Task: estimate the r²SCAN+U+rVV10 result for Na2Mn3I2Cl6 (space group R-3m).
Answer: volume per atom 26.6 Å³ per atom

Q: What does r2SCAN give for La3Ni2Al3 (space group Cmcm)?
A: The volume per atom is 22.6 Å³ per atom.